At the SCAN level, Hf2Zr2CN3 (P-3m1) shows a density of states N(E) averaged over approximately EF ± 0.4 eV of 0.247 states/eV per atom.

At the DFT (PBE) level, Mg at the Ti position (site 2 of 2) in Ti3MoSi8 (C2) (1 in 15) shows a density of states N(E) averaged over approximately EF ± 0.4 eV of 0.398 states/eV per atom.

According to SCAN, YAg2Au2In (Imm2) has a density of states N(E) averaged over approximately EF ± 0.4 eV of 0.138 states/eV per atom.

At the DFT (PBEsol) level, IrPtSi2 (Pmn2_1) shows a density of states N(E) averaged over approximately EF ± 0.4 eV of 0.149 states/eV per atom.

At the r2SCAN meta-GGA level, a neutral Hf vacancy (site 3 of 3) in Hf3Zr2C2N3 (Cm) (30-atom cell) shows a density of states N(E) averaged over approximately EF ± 0.4 eV of 0.193 states/eV per atom.

According to optB86b-vdW, neutral interstitial B in dinickel boride (I4/mcm) (24-atom cell) has a density of states N(E) averaged over approximately EF ± 0.4 eV of 0.471 states/eV per atom.

At the DFT (PBE) level, MoW2GeSi5 (Cm) shows a density of states N(E) averaged over approximately EF ± 0.4 eV of 0.151 states/eV per atom and a mixing energy relative to W3GeSi5 and Mo3GeSi5 in the Cm structure of -1.149 meV/atom.

At the DFT (PBE) level, neutral interstitial Ga in InGa3As2Sb2 (Pm) (32-atom cell) shows a density of states N(E) averaged over approximately EF ± 0.4 eV of 0.115 states/eV per atom.

At the revTPSS level, Sr4Pt3AuAs4 (Pmm2) (remark: doubtful) shows a density of states N(E) averaged over approximately EF ± 0.4 eV of 0.413 states/eV per atom.

According to r2SCAN+rVV10, SbNbS4 (P-6m2) has a density of states N(E) averaged over approximately EF ± 0.4 eV of 0.524 states/eV per atom.

According to DFT (PBEsol), Fe2SnSi (P-6m2) has a density of states N(E) averaged over approximately EF ± 0.4 eV of 0.931 states/eV per atom, a spin polarization near EF of -58.97 % and a max. atomic spin moment ms of 1.141 μ_B.

According to BLYP, Ta5VN6 (P-6) has a density of states N(E) averaged over approximately EF ± 0.4 eV of 0.204 states/eV per atom.